First-principles data

Compound; Case; Functional; Remark; Result
InGaZnO₄ (amorphous, quench rate = 3 K/ps); O atom (neighbours Zn at 1.87 Å (which has 4 O), Ga at 1.90 Å (5 O), In at 2.12 Å (6 O)), defect-free, quenched sample 3; r²SCAN ΔSCF; "not checked against measurements; a learned potential made the glass"; core-level O 1s binding-energy shift (relative to its element's mean in the defect-free film) -0.63 eV
the gas-phase dissociative electron attachment e⁻ + MoMe3 → MoMe2⁻ + CH3; -; CCSD(T)//ωB97X-D3(BJ); "not checked against measurements; a ground state's spin is unsure"; thermochemical threshold energy at 0 K 1.83 eV
CH₂C(C)CH₂* + O* → CH₂C(C)CH* + OH* step on the (101̄5) surface of Ru; -; harmonic transition-state theory on RPBE//rev-vdW-DF2; -; "log10 of the forward rate constant in s⁻¹ (200 °C, per site at unit coverages) -8.3; log10 of the forward rate constant in s⁻¹ (300 °C, per site at unit coverages) -4.5; log10 of the forward rate constant in s⁻¹ (400 °C, per site at unit coverages) -1.9; log10 of the backward rate constant in s⁻¹ (300 °C, per site at unit coverages) 3.1"
the gas-phase dissociation GeMeCl3⁻ → GeMeCl2 + Cl⁻; -; ωB97M-V//ωB97X-D3(BJ); not checked against measurements; dissociation energy at 0 K 1.69 eV